Calculated properties

We ran GFN1-xTB (tight binding) on ordered Ga0.5Al0.5P (space group R3m, #160) (at 3 GPa) and found that its volume is 21 Å³/atom.
When SrBa2S3 (space group Immm, #71) is calculated with LDA, the volume is 29 Å³/atom.
We ran TM on Co2Y2Mg (space group Immm, #71) (at 1.5 GPa) and found that its volume is 19 Å³/atom.
When WAlYO6 (space group P312, #149) is calculated with PET-MAD-S 1.6 (machine-learned potential), the volume is 12 Å³/atom.
When Ga2InN3 (space group Imm2, #44) is calculated with GFN1-xTB (tight binding), the volume is 14 Å³/atom.
We ran GGA-PBEsol on Al2BAs3 (space group I-4m2, #119) (under biaxial strain of -0.75% in the (001) plane) and found that its volume is 19 Å³/atom.
When BiInS3 (space group C2/m, #12) is calculated with PET-OMAD-S+D3(BJ) (machine-learned potential), the volume is 23 Å³/atom.
We ran r²SCAN on IrCoTa2Zr2Si4 (space group C222, #21) and found that its volume is 16 Å³/atom.